4H-SiC (space group P63mc), B on C's site next to P on C's site, in its lowest form at each charge
functional: DFT-HSE06
remark: its two charges lie on unlike sites or axes; not checked against measurements
transition level above the valence band top at a hydrostatic volume change of -1.5% (+1/0): 0.530 eV
transition level above the valence band top at a hydrostatic volume change of +1.5% (+1/0): 0.495 eV
transition level above the valence band top at -2% biaxial strain in the (001) plane (+1/0): 0.607 eV
transition level above the valence band top at +2% biaxial strain in the (001) plane (+1/0): 0.282 eV
transition level above the valence band top at -1% strain under uniaxial stress along [100] in the most favourable orientation (+1/0): 0.555 eV
transition level above the valence band top at +1% strain under uniaxial stress along [100] in the most favourable orientation (+1/0): 0.487 eV

bixbyite diindium trioxide (space group Ia-3, cubic), Si incorporated on the In sublattice next to interstitial O (Si(In)–Oᵢ), lowest-energy configuration for each charge state
functional: DFT-HSE06
remark: not checked against measurements
transition level above the valence band top at a hydrostatic volume change of -1.5% (+1/-1): 2.331 eV
transition level above the valence band top at a hydrostatic volume change of +1.5% (+1/-1): 2.177 eV
transition level above the valence band top at -2% biaxial strain in the (001) plane in the most favourable orientation (+1/-1): 2.304 eV
transition level above the valence band top at +2% biaxial strain in the (001) plane in the most favourable orientation (+1/-1): 2.093 eV
transition level above the valence band top at -1% strain under uniaxial stress along [110] in the most favourable orientation (+1/-1): 2.239 eV
transition level above the valence band top at +1% strain under uniaxial stress along [110] in the most favourable orientation (+1/-1): 2.198 eV

wurtzite AlN (space group P63mc), C on N's site next to Ge on Al's site, in its lowest form at each charge
functional: DFT-HSE06
remark: not checked against measurements
transition level above the valence band top at a hydrostatic volume change of -1.5% (+1/0): 0.893 eV
transition level above the valence band top at a hydrostatic volume change of +1.5% (+1/0): 0.898 eV
transition level above the valence band top at -2% biaxial strain in the (001) plane (+1/0): 0.952 eV
transition level above the valence band top at +2% biaxial strain in the (001) plane (+1/0): 0.821 eV
transition level above the valence band top at -1% strain under uniaxial stress along [100] in the most favourable orientation (+1/0): 0.912 eV
transition level above the valence band top at +1% strain under uniaxial stress along [100] in the most favourable orientation (+1/0): 0.883 eV

tetragonal rutile tin(IV) oxide, C incorporated on the O sublattice (CO), lowest-energy configuration for each charge state
functional: DFT-HSE06
remark: the supercell may bias an open shell's anisotropy; not checked against measurements
transition level above the valence band top at a hydrostatic volume change of -1.5% (+2/-1): 2.528 eV
transition level above the valence band top at a hydrostatic volume change of +1.5% (+2/-1): 2.502 eV
transition level above the valence band top at -2% biaxial strain in the (001) plane (+2/-1): 2.628 eV
transition level above the valence band top at +2% biaxial strain in the (001) plane (+2/-1): 2.442 eV
transition level above the valence band top at -1% strain under uniaxial stress along [100] in the most favourable orientation (+2/-1): 2.535 eV
transition level above the valence band top at +1% strain under uniaxial stress along [100] in the most favourable orientation (+2/-1): 2.516 eV

InGaZnO4 (space group P2/m), Si on Ga's site next to a vacancy of O, with its cations ordered, in its lowest form at each charge
functional: DFT-HSE06
remark: the pair may not be bound; its two charges lie on unlike sites or axes; not checked against measurements
transition level above the valence band top at a hydrostatic volume change of -1.5% (+3/+1): 2.159 eV
transition level above the valence band top at a hydrostatic volume change of +1.5% (+3/+1): 2.426 eV
transition level above the valence band top at -2% biaxial strain in the (001) plane (+3/+1): 2.306 eV
transition level above the valence band top at +2% biaxial strain in the (001) plane (+3/+1): 2.320 eV
transition level above the valence band top at -1% strain under uniaxial stress along [100] (+3/+1): 2.268 eV
transition level above the valence band top at +1% strain under uniaxial stress along [100] (+3/+1): 2.317 eV

diamond cubic elemental silicon (space group Fd-3m, cubic), interstitial C atom (Cᵢ), lowest-energy configuration for each charge state
functional: DFT-HSE06
transition level above the valence band top at a hydrostatic volume change of -1.5% (+1/0): 0.287 eV
transition level above the valence band top at a hydrostatic volume change of +1.5% (+1/0): 0.317 eV
transition level above the valence band top at -2% biaxial strain in the (001) plane in the most favourable orientation (+1/0): 0.135 eV
transition level above the valence band top at +2% biaxial strain in the (001) plane in the most favourable orientation (+1/0): 0.089 eV
transition level above the valence band top at -1% strain under uniaxial stress along [110] in the most favourable orientation (+1/0): 0.216 eV
transition level above the valence band top at +1% strain under uniaxial stress along [110] in the most favourable orientation (+1/0): 0.261 eV

wurtzite ZnO (space group P63mc), Cu on Zn's site next to Li on Zn's site, in its lowest form at each charge
functional: DFT-HSE06
remark: not checked against measurements
transition level above the valence band top at a hydrostatic volume change of -1.5% (0/-1): 0.696 eV
transition level above the valence band top at a hydrostatic volume change of +1.5% (0/-1): 0.700 eV
transition level above the valence band top at -2% biaxial strain in the (001) plane (0/-1): 0.690 eV
transition level above the valence band top at +2% biaxial strain in the (001) plane (0/-1): 0.711 eV
transition level above the valence band top at -1% strain under uniaxial stress along [100] in the most favourable orientation (0/-1): 0.693 eV
transition level above the valence band top at +1% strain under uniaxial stress along [100] in the most favourable orientation (0/-1): 0.693 eV

zinc-blende GaP (space group F-43m), vacancy of Ga next to interstitial H, in its lowest form at each charge
functional: DFT-HSE06
remark: not checked against measurements
transition level above the valence band top at a hydrostatic volume change of -1.5% (-1/-2): 0.773 eV
transition level above the valence band top at a hydrostatic volume change of +1.5% (-1/-2): 0.811 eV
transition level above the valence band top at +2% biaxial strain in the (001) plane in the most favourable orientation (-1/-2): 0.728 eV
transition level above the valence band top at -1% strain under uniaxial stress along [110] in the most favourable orientation (-1/-2): 0.742 eV
transition level above the valence band top at +1% strain under uniaxial stress along [110] in the most favourable orientation (-1/-2): 0.784 eV

beta-Si3N4 (space group P63/m), Ga on Si's site, in its lowest form at each charge
functional: DFT-HSE06
remark: the supercell may bias an open shell's anisotropy; not checked against measurements
transition level above the valence band top at a hydrostatic volume change of -1.5% (0/-1): 0.637 eV
transition level above the valence band top at a hydrostatic volume change of +1.5% (0/-1): 0.646 eV
transition level above the valence band top at -2% biaxial strain in the (001) plane (0/-1): 0.517 eV
transition level above the valence band top at +2% biaxial strain in the (001) plane (0/-1): 0.788 eV
transition level above the valence band top at -1% strain under uniaxial stress along [100] in the most favourable orientation (0/-1): 0.630 eV
transition level above the valence band top at +1% strain under uniaxial stress along [100] in the most favourable orientation (0/-1): 0.664 eV

monoclinic zirconium(IV) oxide, Pt incorporated on the Zr sublattice (PtZr), lowest-energy configuration for each charge state
functional: DFT-HSE06
remark: not checked against measurements
transition level above the valence band top at a hydrostatic volume change of -1.5% (0/-2): 2.985 eV
transition level above the valence band top at a hydrostatic volume change of +1.5% (0/-2): 2.874 eV
transition level above the valence band top at -2% biaxial strain in the (001) plane (0/-2): 3.309 eV
transition level above the valence band top at +2% biaxial strain in the (001) plane (0/-2): 2.657 eV
transition level above the valence band top at -1% strain under uniaxial stress along [100] (0/-2): 2.962 eV
transition level above the valence band top at +1% strain under uniaxial stress along [100] (0/-2): 2.892 eV

low quartz (silicon(IV) oxide), interstitial C atom (Cᵢ), lowest-energy configuration for each charge state
functional: DFT-HSE06
remark: the supercell may bias an open shell's anisotropy; not checked against measurements
transition level above the valence band top at a hydrostatic volume change of -1.5% (0/-1): 5.704 eV
transition level above the valence band top at a hydrostatic volume change of +1.5% (0/-1): 5.788 eV
transition level above the valence band top at -2% biaxial strain in the (001) plane (0/-1): 5.685 eV
transition level above the valence band top at +2% biaxial strain in the (001) plane (0/-1): 5.810 eV
transition level above the valence band top at -1% strain under uniaxial stress along [100] in the most favourable orientation (0/-1): 5.720 eV
transition level above the valence band top at +1% strain under uniaxial stress along [100] in the most favourable orientation (0/-1): 5.746 eV

diamond (carbon), substitutional As next to substitutional Mg (AsC–MgC), lowest-energy configuration for each charge state
functional: DFT-HSE06
transition level above the valence band top at a hydrostatic volume change of -1.5% (0/-1): 3.320 eV
transition level above the valence band top at a hydrostatic volume change of +1.5% (0/-1): 3.207 eV
transition level above the valence band top at -2% biaxial strain in the (001) plane in the most favourable orientation (0/-1): 3.251 eV
transition level above the valence band top at +2% biaxial strain in the (001) plane in the most favourable orientation (0/-1): 2.878 eV
transition level above the valence band top at -1% strain under uniaxial stress along [110] in the most favourable orientation (0/-1): 3.290 eV
transition level above the valence band top at +1% strain under uniaxial stress along [110] in the most favourable orientation (0/-1): 3.207 eV